Computed values

According to PBEsol, GaCdInO4 (space group R3m) has an atomic volume of 12.7 Å³ per atom. According to PBE+D3(BJ), TiS3 (space group P21/m) (+1.5% biaxial strain in the (001) plane, other dimensions held) has an average nearest-neighbor distance of 2.251 Å, a minimum first-shell coordination distance d_min of Ti of 2.459 Å and a first-shell Ti bond distance (max.) of 2.641 Å. At the SevenNet-0 (machine-learned potential) level, CoNiAl2 intermetallic (space group P4/mmm) (-3.6% biaxial strain in the (110) plane, other dimensions held) shows a strain energy per atom of 37.25 meV per atom and an average in-plane stress (tensile positive) of -15.39 GPa. According to PBE, Cd3SeTe2 (space group Imm2) has an atomic volume of 34.0 Å³ per atom. At the BLYP level, CsCl-type ruthenium monosilicide (space group Pm-3m) (on the lattice of RuAl) shows a bulk modulus K of 161 GPa. According to rVV10, an isolated sheet of HfSeO (+0.5% biaxial strain in its plane) (remark: doubtful) has an ionisation energy of 3.95 eV. At the PBEsol level, Ni3Pt3GeSi2 (space group I-4m2) (+1.5% biaxial strain in the (001) plane) shows a density of states N(E) averaged over approximately E_F ± 0.2 eV of 0.392 states/eV per atom, a strain energy per atom of 4.624 meV per atom and an average in-plane stress (tensile positive) of 3.010 GPa. According to RPBE, Mo (space group Im-3m) (+1.5% biaxial strain in the (001) plane, other dimensions held) has a density of states N(E) averaged over approximately E_F ± 0.2 eV of 0.638 states/eV per atom and a ⟨v_F⟩ of 7.626 10⁵ m/s.